Computed values

crystal	case	functional	remark	result
Co(CH3CH(CH3)NCHCHNC(CH3)CH3)(iPr-dad) adsorbed on Al/Co-terminated CoAl(110)	iPr-dad: 1,4-diisopropyl-1,4-diazabutadiene	rev-vdW-DF2	this method missed its lab check; the program warned about an electronic state	formation energy (against Co(s), CH4(g), NH3(g) and H2(g)) 12.51 eV
Ru(acac) adsorbed on Al-terminated RuAl(100)	acac: acetylacetonate	optB88-vdW//rev-vdW-DF2	the same calculation in rev-vdW-DF2 missed its lab check	formation energy (against Ru(s), CH4(g), H2O(g) and H2(g)) 3.61 eV
CH3NHC adsorbed on Ni(111)	-	RPBE//rev-vdW-DF2	the same calculation in rev-vdW-DF2 missed its lab check	formation energy (against CH4(g), NH3(g) and H2(g)) 2.60 eV
AlHCp adsorbed on Al/Ir-terminated IrAl(110)	-	rev-vdW-DF2	this method missed its lab check	formation energy (against Al(s), CH4(g) and H2(g)) 3.13 eV
atomic Co adsorbed on Co/Si-terminated CoSi(100)	-	RPBE//rev-vdW-DF2	the same calculation in rev-vdW-DF2 missed its lab check	formation energy (against Co(s)) 0.96 eV
SiH2OCH3 on the Si-terminated (10-12) surface of NbSi2	-	rev-vdW-DF2	this method missed its lab check; the surface itself rearranges	formation energy (against CH4(g), H2O(g), SiH4(g) and H2(g)) -0.85 eV
BCl2 adsorbed on the Ru(0001) surface precovered with 23.6 × 10^14 B atoms/cm²	cell cross-section 1.02 nm^2	optB88-vdW//rev-vdW-DF2	the same calculation in rev-vdW-DF2 missed its lab check on clean surfaces; the layer has a lower arrangement that the search missed; the search may have missed a lower arrangement of the layer	formation energy (against HCl(g), BH3(g) and H2(g)) -3.04 eV
cyclo[CCCHCHCH] adsorbed on Mo(110) precovered with 10.7 O per nm²	cell cross-section 1.12 nm^2	RPBE//rev-vdW-DF2	the same calculation in rev-vdW-DF2 missed its lab check on clean surfaces; the layer has a lower arrangement that the search missed	formation energy (against CH4(g) and H2(g)) 6.62 eV; change in adsorption energy from the clean surface (positive if weaker) 0.91 eV
interstitial chlorine in amorphous indium gallium zinc oxide (In:Ga:Zn = 1:1:4)	at a site where it rests at charge -1 as a chloride ion, with Cl bonded to Zn at 2.42 Å, In at 2.60 Å, Zn at 2.71 Å, Fermi level at the conduction band minimum, against ½Cl2	HSE06 (relaxed in HSE06)	a learned potential made the glass; not checked against measurements; one site in one model	formation energy (charge -1) -1.38 eV
CH2CC on the Al-terminated (110) surface of Al3Ti	-	RPBE//rev-vdW-DF2	the same calculation in rev-vdW-DF2 missed its lab check	formation energy (against CH4(g) and H2(g)) 4.87 eV
fluorine substituting for oxygen in amorphous indium gallium oxide with In:Ga = 3:1	on a fourfold O site with Ga (1.84, 1.98 Å) and In (2.24, 2.43 Å) neighbors in the pristine host, Fermi energy at the conduction band edge, with respect to ½F2 and ½O2	DFT-r2SCAN	a learned potential made the glass; not checked against measurements; one site in one model	formation energy (charge +1) -1.11 eV
interstitial N2 molecule in a-InGaZnO of composition In:Ga:Zn = 10:1:1	void-adjacent site where it sits as molecular N2 in charge state 0, neither N bonded to a metal, E_F at the CBM, relative to N2 gas	DD-PBE0	a learned potential made the glass; not checked against measurements; without dispersion; one site in one model	formation energy (charge 0) 1.48 eV